crystal & space group & system & method & remark & result \\
\hline
Fe7Al & No. 139 & Si on the Al site, substituted fraction x = 1/4 & GGA-PBEsol & - & D(E) averaged from about 0.4 eV below to about 0.4 eV above E_F 0.992 states/eV per atom; DOS spin polarization near E_F 15.04 %; net μ_spin per cell 54.38 μ_B; maximum local spin moment 2.279 μ_B \\
SrMg5 & No. 191 & neutral H interstitial, 72-atom simulation cell & LDA & - & D(E) averaged from about 0.4 eV below to about 0.4 eV above E_F 0.586 states/eV per atom \\
Pt2SSe3 & Pm & - & rVV10 & - & D(E) averaged from about 0.4 eV below to about 0.4 eV above E_F 0.270 states/eV per atom \\
Ca2Pt3Zn & No. 166 & neutral N interstitial, 24-atom simulation cell & GGA-PBEsol & - & D(E) averaged from about 0.4 eV below to about 0.4 eV above E_F 0.362 states/eV per atom \\
Sc4SeS3 & Pm-3m & neutral Sc vacancy (next to 4 S and 2 Se), 32-atom cell & OFR2 & - & D(E) averaged from about 0.4 eV below to about 0.4 eV above E_F 0.556 states/eV per atom \\
La2ScIr4Ga3 & No. 21 & Ru on the Ir site (site 3 of 3), substituted fraction x = 1/12 & r2SCAN+SOC & - & D(E) averaged from about 0.4 eV below to about 0.4 eV above E_F 0.521 states/eV per atom \\
WNi12Zn3 & No. 123 & - & r²SCAN & - & D(E) averaged from about 0.4 eV below to about 0.4 eV above E_F 0.695 states/eV per atom; DOS spin polarization near E_F -45.70 %; maximum local spin moment 0.498 μ_B \\
C54 TiSi2 & Fddd & Pb substituting for Si, 1 in 24 & HSE & - & D(E) averaged from about 0.4 eV below to about 0.4 eV above E_F 0.287 states/eV per atom \\
Ba2C2Cl & No. 15 & - & TM & doubtful: the average over energy may be far from the value at the Fermi level itself, and can even change the other way & D(E) averaged from about 0.4 eV below to about 0.4 eV above E_F 0.361 states/eV per atom \\
Ti2CoCu3Al2 & No. 6 & neutral Ti-on-Al antisite (5-fold site), 32-atom simulation cell & GGA-PBEsol & - & D(E) averaged from about 0.4 eV below to about 0.4 eV above E_F 0.725 states/eV per atom \\
Fe6Co6NiPt & No. 38 & - & GGA-PBEsol & - & D(E) averaged from about 0.4 eV below to about 0.4 eV above E_F 1.153 states/eV per atom; DOS spin polarization near E_F -26.62 %; maximum local spin moment 2.606 μ_B \\
Hf3S2SeTe3 & No. 8 & neutral vacant Te site (site 3 of 3), 27-atom simulation cell & HSE06+D3(BJ) & - & D(E) averaged from about 0.4 eV below to about 0.4 eV above E_F 0.291 states/eV per atom \\
D019 WIr3 & - & - & vdW-DF & - & D(E) averaged from about 0.4 eV below to about 0.4 eV above E_F 0.589 states/eV per atom \\
SrNi4O8 & No. 166 & B on the O site (site 1 of 2), substituted fraction x = 1/16 & HSE & - & D(E) averaged from about 0.4 eV below to about 0.4 eV above E_F 0.165 states/eV per atom; DOS spin polarization near E_F 99.92 %; net μ_spin per cell 9 μ_B; maximum local spin moment 1.497 μ_B \\
SrMgSc2Au4 & No. 166 & Hf on the Sc site, substituted fraction x = 1/8 & r²SCAN & - & D(E) averaged from about 0.4 eV below to about 0.4 eV above E_F 0.579 states/eV per atom \\
YCu2Ga2 & No. 139 & - & BEEF-vdW & - & D(E) averaged from about 0.4 eV below to about 0.4 eV above E_F 0.490 states/eV per atom \\
TaWS2Te2 & No. 187 & P on the Te site, substituted fraction x = 1/8 & r2SCAN+D3(BJ) & - & D(E) averaged from about 0.4 eV below to about 0.4 eV above E_F 0.474 states/eV per atom \\
Sr3Si5 & No. 157 & neutral vacant Si site (3-fold site), 48-atom simulation cell & HSE & - & D(E) averaged from about 0.4 eV below to about 0.4 eV above E_F 0.273 states/eV per atom \\
LaCu2O4 & I41/a & neutral La vacancy, 28-atom cell & r²SCAN & - & D(E) averaged from about 0.4 eV below to about 0.4 eV above E_F 0.247 states/eV per atom; DOS spin polarization near E_F 30.95 %; net μ_spin per cell 0.999 μ_B; maximum local spin moment 0.154 μ_B \\
LaPd2Au & No. 51 & Ba on the La site, substituted fraction x = 1/8 & r²SCAN & - & D(E) averaged from about 0.4 eV below to about 0.4 eV above E_F 0.346 states/eV per atom \\
YRhGe & No. 62 & - & HSE & - & D(E) averaged from about 0.4 eV below to about 0.4 eV above E_F 0.357 states/eV per atom \\
RuCuO4 & No. 30 & - & PBEsol+U & doubtful: a missing or small moment may come from starting with too little spin, or none & D(E) averaged from about 0.4 eV below to about 0.4 eV above E_F 0.510 states/eV per atom \\
CaPtPdAl2 & No. 129 & - & r2SCAN+SOC & - & D(E) averaged from about 0.4 eV below to about 0.4 eV above E_F 0.443 states/eV per atom \\
Sr2Cu3O5 & No. 65 & C on the O site (site 1 of 3), dopant: C, 10% & GGA-PBEsol & - & D(E) averaged from about 0.4 eV below to about 0.4 eV above E_F 0.349 states/eV per atom \\